| compound | method | reaction energy [kJ/mol] |
|---|---|---|
| pathway for Al(CH$_{3}$) insertion into the H$_{3}$Si-SiH$_{2}$CH$_{3}$ bond | MP2 (PySCF, basis: jun-cc-pV(Q+d)Z) | -111.96 |
| the insertion of AlCl into H3Si-Cl | ωB97M-V (PySCF) | -118.47 |
| pathway for SiHCl insertion into the H$_{3}$Ge-OH bond | MP2 (PySCF, basis: jun-cc-pV(Q+d)Z) | -297.83 |
| pathway for GaCl insertion into the H$_{3}$Si-OH bond | r2SCAN (PySCF) | 3.80 |
| the insertion of SiF2 into H3Si-F | CCSD(T) (PySCF, basis: cc-pV(T+d)Z) | -155.74 |
| pathway for GaBr insertion into the H$_{3}$C-SiH$_{3}$ bond | ωB97M-V (Psi4) | 10.87 |
| insertion reaction SiH(OH) + H$_{3}$Si–Br → H$_{3}$Si–SiH(OH)–Br | HSE06 (PySCF) | -194.94 |
| insertion reaction Ga(CH$_{3}$) + H$_{3}$Si–Cl → H$_{3}$Si–Ga(CH$_{3}$)–Cl | CCSD(T) (Psi4, basis: cc-pV(T+d)Z) | -110.63 |
| the insertion of BF into Cl2HSi-Cl | MP2 (Psi4) | -178.51 |
| pathway for Si(NH$_{2}$)(SiH$_{3}$) insertion into the H$_{3}$Si-OH bond | MP2 (PySCF) | -168.18 |
| the insertion of Al(SH) into H3Si-GeH3 | MP2 (PySCF, basis: jun-cc-pV(Q+d)Z) | -108.35 |
| pathway for B(OH) insertion into the H$_{3}$Si-SiH$_{2}$F bond | ωB97M-V (PySCF) | -176.84 |
| pathway for BF insertion into the H$_{3}$Si-SiH$_{2}$CH$_{3}$ bond | ωB97M-V (PySCF, def2-TZVPD) | -139.81 |
| the insertion of GeHF into H3Si-NH2 | MP2 (Psi4, basis: jun-cc-pV(Q+d)Z) | -86.45 |
| the insertion of AlCl into H3Si-SiH2OH | MP2 (PySCF, basis: jun-cc-pV(Q+d)Z) | -65.65 |
| pathway for Al(CH$_{3}$) insertion into the H$_{3}$Si-PH$_{2}$ bond | CCSD(T) (PySCF, basis: cc-pV(T+d)Z) | -136.01 |
| insertion reaction AlCl + ClH$_{2}$Si–Cl → ClH$_{2}$Si–AlCl–Cl | r2SCAN (PySCF) | -137.61 |
| pathway for AlH insertion into the H$_{3}$Si-OH bond | CCSD(T) (PySCF, basis: cc-pV(T+d)Z) | -162.77 |
| pathway for BCl insertion into the H$_{3}$C-SiH$_{3}$ bond | ωB97M-V (PySCF) | -247.18 |
| pathway for B(OH) insertion into the H$_{3}$Si-SiH$_{2}$OH bond | ωB97M-V (PySCF, basis: jun-cc-pV(Q+d)Z) | -179.85 |
| insertion reaction Ga(CH$_{3}$) + H$_{3}$Si–Br → H$_{3}$Si–Ga(CH$_{3}$)–Br | CCSD(T) (Psi4, basis: cc-pV(T+d)Z) | -123.68 |